## amorphous HfO2 with 6.7 OH per nm², surface O atom (bonded to H and Hf, and to Si of the adsorbate; 1.3 Å below the adsorbate-free surface's top heavy atom) beside intact adsorbed SiH2, coverage 0.84 per nm²
PBEsol ΔSCF on r2SCAN+rVV10 geometries results
remark: its lab check passed, but had no case like this; one small patch, and a learned potential made the glass; at best metastable, as a reacted form is lower; a bond of the surface opens
core-level O 1s binding energy (from the vacuum level of the adsorbate-free surface, calibrated to one measured line): 537.03 eV
core-level O 1s binding-energy shift (relative to the substrate's own line): 2.51 eV

## hydroxylated m-ZrO2(-111) slab with 4.5 bridge-bonded OH per nm² of surface, surface O atom (bonded to 2 H and Zr; donating an H bond to Se; 1.0 Å above the adsorbate-free surface's top heavy atom) beside reacted H2Se (split into HSe (on Zr) and H (on O)), coverage 0.75 per nm²
PBEsol ΔSCF on r2SCAN+rVV10 geometries results
remark: its lab check passed, but had no case like this; other products may be lower
core-level O 1s binding energy (from the vacuum level of the adsorbate-free surface, calibrated to one measured line): 537.98 eV
core-level O 1s binding-energy shift (relative to the substrate's own line): 3.15 eV

## bare GaN(10-10), O atom (bonded to 3 Ga of the surface) of reacted W(CO)6 (split into C6O5W (on Ga and N) and O (on Ga)), coverage 1.01 per nm²
PBEsol ΔSCF on r2SCAN+rVV10 geometries results
remark: its lab check passed, but had no case like this; other products may be lower
core-level O 1s binding energy (from the vacuum level of the adsorbate-free surface, calibrated to one measured line): 536.01 eV

## half-monolayer (2×1) phase of O in triply coordinated sites on W(110), surface O atom (bonded to 3 W, and to Si of the adsorbate; 0.3 Å above the adsorbate-free surface's top heavy atom) beside the adsorbed product of the step SiMe3(NMe2) → SiMe3* + NMe2*, coverage 0.88 per nm²
r2SCAN ΔSCF on r2SCAN+rVV10 geometries results
remark: its lab check passed, but had no case like this; the product may have lower forms
core-level O 1s binding energy (from the Fermi level, calibrated to one measured line): 531.73 eV

## bare α-Al2O3(0001), O atom (in Cl2OW; bonded to W) of reacted WOCl4 (split into Cl2OW (on Al and O) and 2 × Cl (on Al)), coverage 0.73 per nm²
r2SCAN ΔSCF on r2SCAN+rVV10 geometries results
remark: its lab check passed, but had no case like this; other products may be lower; less sure, as electrons probably drifted into a level that the hole pulls down
core-level O 1s binding energy (from the vacuum level of the adsorbate-free surface, calibrated to one measured line): 536.71 eV
core-level O 1s binding-energy shift (relative to the substrate's own line): 1.37 eV
final-state (screening) part of the O 1s shift (relative to the substrate's own line): -0.92 eV

## rutile SnO2(110) hydroxylated to 4.7 terminal OH and 4.7 bridging OH per nm², O atom (in CH3O3S; bonded to S; accepting an H bond from O; one of 2 alike) of the adsorbed product of the step OH* + MeSO3H → O3SMe* + H2O, coverage 0.78 per nm²
PBEsol ΔSCF on r2SCAN+rVV10 geometries results
remark: its lab check passed, but had no case like this; the product may have lower forms
core-level O 1s binding energy (from the vacuum level of the adsorbate-free surface, calibrated to one measured line): 536.99 eV
core-level O 1s binding-energy shift (relative to the substrate's own line): 1.05 eV

## OH-terminated α-cristobalite SiO2(101) bearing 4.9 single Si–OH groups per square nanometer, O atom (in C2H6GaO3; bonded to C and O) of the adsorbed product of the step O-GaMe2* + O3 → O-GaMe(OOOMe)* (earlier: GaMe3 binds at O-H and loses Me as CH4), coverage 0.61 per nm²
PBEsol ΔSCF on r2SCAN+rVV10 geometries results
remark: its lab check passed, but had no case like this; the product may have lower forms
core-level O 1s binding energy (from the vacuum level of the adsorbate-free surface, calibrated to one measured line): 539.03 eV
core-level O 1s binding-energy shift (relative to the substrate's own line): 1.09 eV

## hexagonal La2O3 with a bare (0001) surface, surface O atom (bonded to 4 La; 1.0 Å below the adsorbate-free surface's top heavy atom) beside reacted SiH2Cl2 (split into ClH2Si (on La and O) and Cl (on La)), coverage 0.83 per nm²
HSE06 ΔSCF on r2SCAN+rVV10 geometries results
remark: its lab check passed, but had no case like this; other products may be lower; a little less sure, as it converged slowly
core-level O 1s binding energy (from the vacuum level of the adsorbate-free surface, calibrated to one measured line): 532.93 eV

## a-HfO2/a-SiO2 between TiN(001) electrodes with 1.7 extra O atoms per nm², O atom (bonded to 2 Si at 1.61 to 1.65 Å with an angle of 144°; 2.7 Å from the defect's centre; 4.7 Å into the amorphous SiO2 from the electrode's outer plane) at N on O's site (2.1 Å into the amorphous SiO2 from the electrode's outer plane) in a stack
r2SCAN ΔSCF results
remark: atoms' shifts narrowly missed their lab check; one small model of the interface; the stack has a lower, rebuilt form; the oxide's binding energies are probably too high
core-level O 1s binding energy (from the Fermi level, calibrated to one measured line): 532.13 eV

## AlN(10-10), with one F on each top Al and one H on each top N, O atom (bonded to Mo; one of 2 alike) of intact adsorbed MoO2Cl2, coverage 1.08 per nm²
HSE06 ΔSCF on r2SCAN+rVV10 geometries results
remark: its lab check passed, but had no case like this
core-level O 1s binding energy (from the vacuum level of the adsorbate-free surface, calibrated to one measured line): 537.15 eV

## Si(100)-(2×1) with the dangling bond of every dimer atom saturated by one H, O atom (in C6H14O3V; bonded to V) of the adsorbed product of the step Si-H* + VO(OiPr)3 → Si-VO(OiPr)2* + iPrOH, coverage 0.85 per nm²
PBEsol ΔSCF on r2SCAN+rVV10 geometries results
remark: its lab check passed, but had no case like this; the product may have lower forms; less sure, as electrons probably drifted into a level that the hole pulls down
core-level O 1s binding energy (from the vacuum level of the adsorbate-free surface, calibrated to one measured line): 535.26 eV

## bare, unpassivated (101) surface of the anatase polymorph of TiO2, surface O atom (bonded to 2 Ti, and to Si of the adsorbate; 0.1 Å above the adsorbate-free surface's top heavy atom) beside reacted SiF4 (split into F3Si (on O and Ti) and F (on Ti)), coverage 0.86 per nm²
HSE06 ΔSCF on r2SCAN+rVV10 geometries results
remark: its lab check passed, but had no case like this; other products may be lower
core-level O 1s binding energy (from the vacuum level of the adsorbate-free surface, calibrated to one measured line): 537.17 eV
core-level O 1s binding-energy shift (relative to the substrate's own line): 1.52 eV

## hydroxylated (0001) slab of wurtzite ZnO (bridging OH: 5.6 nm⁻²), O atom (bonded to H and C, and to Zn of the surface; donating an H bond to O) of intact adsorbed hexafluoroacetylacetone (enol), coverage 0.92 per nm²
HSE06 ΔSCF on r2SCAN+rVV10 geometries results
remark: its lab check passed, but had no case like this; the slab has an unscreened polarization field; the slab's own field lowers the top's lines by roughly 0.2 eV against the substrate's; a bond of the surface opens
core-level O 1s binding energy (from the vacuum level of the adsorbate-free surface, calibrated to one measured line): 535.97 eV
core-level O 1s binding-energy shift (relative to the substrate's own line): 2.85 eV

## β-Si3N4(0001) with 6.0 Si-H and 6.0 NH per nm², O atom (in OH; bonded to H, and to Si of the surface; donating an H bond to N) of reacted O3 (split into OH (with H from the slab, on Si), O (on Si) and O (on N)), coverage 0.67 per nm²
r2SCAN ΔSCF on r2SCAN+rVV10 geometries results
remark: its lab check passed, but had no case like this; other products may be lower
core-level O 1s binding energy (from the vacuum level of the adsorbate-free surface, calibrated to one measured line): 536.53 eV

## clean c-TaN(100) with a distorted structure, O atom (bonded to C and Al, and to Ta of the surface) of intact adsorbed AlMe2(OiPr), coverage 0.65 per nm²
RPBE ΔSCF on r2SCAN+rVV10 geometries results
remark: its lab check passed, but had no case like this; the thin slab distorts; the surface is metastable, as it has a lower form; the slab is probably too thin, so it may be 0.4 eV off
core-level O 1s binding energy (from the Fermi level, calibrated to one measured line): 532.67 eV

## TiN(111), with a full layer of NH in the places of the next N, O atom (bonded to C) of intact adsorbed CO, coverage 1.08 per nm²
RPBE ΔSCF on r2SCAN+rVV10 geometries results
remark: its lab check passed, but had no case like this; an idealized termination; a bond of the surface opens; the hole is probably overscreened in this small cell
core-level O 1s binding energy (from the Fermi level, calibrated to one measured line): 533.60 eV

## clean bixbyite Y2O3(111) surface, surface O atom (bonded to H and 3 Y; 0.2 Å above the adsorbate-free surface's top heavy atom) beside reacted hexafluoroacetylacetone (enol) (split into C5HF6O2 (on Y) and H (on O)), coverage 0.52 per nm²
HSE06 ΔSCF on r2SCAN+rVV10 geometries results
remark: its lab check passed, but had no case like this; other products may be lower
core-level O 1s binding energy (from the vacuum level of the adsorbate-free surface, calibrated to one measured line): 536.51 eV
core-level O 1s binding-energy shift (relative to the substrate's own line): 2.76 eV

## bare Ti(0001), O atom (in CO; bonded to C, and to 3 Ti of the surface) of the adsorbed product of the step CoCp(CO)2 → Co(C5H5)(CO)* + CO*, coverage 0.84 per nm²
r2SCAN ΔSCF on r2SCAN+rVV10 geometries results
remark: its lab check passed, but had no case like this; the product may have lower forms
core-level O 1s binding energy (from the Fermi level, calibrated to one measured line): 532.39 eV

## uncovered (111) face of iridium, O atom (bonded to H and Si, and to Ir of the surface) of intact adsorbed SiMe3(OH), coverage 0.98 per nm²
PBEsol ΔSCF on r2SCAN+rVV10 geometries results
remark: its lab check passed, but had no case like this
core-level O 1s binding energy (from the Fermi level, calibrated to one measured line): 532.15 eV

## In2O3(111) (bixbyite, hydroxylated, bridging OH: 3.4 nm⁻²), surface O atom (bonded to 3 In, and to In of the adsorbate; 0.4 Å below the adsorbate-free surface's top heavy atom) beside the adsorbed product of the step O-H* + InMe3 → O-InMe2* + CH4, coverage 0.56 per nm²
PBEsol ΔSCF on r2SCAN+rVV10 geometries results
remark: its lab check passed, but had no case like this; the product may have lower forms
core-level O 1s binding energy (from the vacuum level of the adsorbate-free surface, calibrated to one measured line): 534.20 eV
core-level O 1s binding-energy shift (relative to the substrate's own line): 0.14 eV

## a-Ta2O5 with OH coverage of 4.7 nm⁻², O atom (in C2H6AlO; bonded to H and Al) of the adsorbed product of the step O-AlEt2* + H2O → O-AlEt(OH)* + C2H6 (earlier: AlEt3 monomer binds at O-H and loses Et as C2H6), coverage 0.79 per nm²
r2SCAN ΔSCF on r2SCAN+rVV10 geometries results
remark: its lab check passed, but had no case like this; one small patch, and a learned potential made the glass; the surface is metastable, as it has a lower form; the product may have lower forms
core-level O 1s binding energy (from the vacuum level of the adsorbate-free surface, calibrated to one measured line): 535.12 eV
core-level O 1s binding-energy shift (relative to the substrate's own line): -0.11 eV
initial-state part of the O 1s shift (relative to the substrate's own line): -2.05 eV
final-state (screening) part of the O 1s shift (relative to the substrate's own line): 1.94 eV

## amorphous Ta2O5 layer between (001)-oriented TiN electrodes with an additional 5.2 oxygen atoms per square nanometre, O atom (bonded to 2 Ta at 1.90 to 2.05 Å with an angle of 130°; 1.8 Å from the defect's centre; 3.2 Å into the amorphous Ta2O5 from the electrode's outer plane) at an O vacancy (1.9 Å into the amorphous Ta2O5 from the electrode's outer plane) in a stack
PBEsol ΔSCF on r2SCAN geometries results
remark: atoms' shifts narrowly missed their lab check; one small model of the interface; a lower structure may be missing; the oxide's binding energies are probably too high
core-level O 1s binding energy (from the Fermi level, calibrated to one measured line): 530.21 eV

## amorphous ZrO2 layer between (001)-oriented TiN electrodes with an additional 5.2 oxygen atoms per square nanometre, added O atom (bonded to 5 Ti at 2.00 to 2.31 Å; in the electrode's outer plane) at O on N's site (in the electrode's outer plane) in a stack
LAK ΔSCF on r2SCAN geometries results
remark: atoms' shifts narrowly missed their lab check; one small model of the interface; the oxide's binding energies are probably too high
core-level O 1s binding energy (from the Fermi level, calibrated to one measured line): 530.45 eV